- tetragonal Co₂Fe₆N [I4/mmm]: r²SCAN interband ε2 (0.5 eV) 66, interband ε2 (0.75 eV) 55, interband ε2 (1 eV) 44, interband ε2 (1.25 eV) 36, interband ε2 (1.5 eV) 28, interband ε2 (2 eV) 22
- orthorhombic Zn₃PtLa [Cmcm]: r²SCAN interband ε2 (0.5 eV) 80, interband ε2 (0.75 eV) 83, interband ε2 (1 eV) 55, interband ε2 (1.25 eV) 33, interband ε2 (1.5 eV) 22, interband ε2 (2 eV) 18